crystal, case, method, remark, ¹¹⁵In quadrupole coupling C_Q (eQV_zz/h) [MHz], quadrupolar asymmetry
low-density a-InGaZnO4 model with ρ = 4.75 g·cm⁻³, "In atom (bonded to 5 O at 2.04 to 2.21 Å), defect-free quenched configuration #1", r2SCAN meta-GGA, "such values missed their lab check, which had only other elements; a learned potential made the glass", 277, 0.42